We ran PBEsol0 on ordered Cd<sub>0.5</sub>Zn<sub>0.5</sub>O (No. 160) (+1% biaxial strain in the (0001) plane) and found that its calculated lowest direct bandgap is 1.937 eV.